Simulation summary

Crystal	Space group	Case	Method	Result
trigonal RuTi$_2$O$_6$	P312, #149	+1.5% biaxial strain in the (0001) plane	PBEsol+DMFT	highest long-lived on-site d-electron moment in the paramagnetic (PM) phase 1.616 μB; max. instantaneous d moment 2.032 μB
monoclinic Ag$_2$Li$_2$RhO$_4$	C2/m, #12	-	PBEsol+DMFT	highest long-lived on-site d-electron moment in the paramagnetic (PM) phase 0.211 μB; max. instantaneous d moment 1.178 μB; quasiparticle mass enhancement 1.075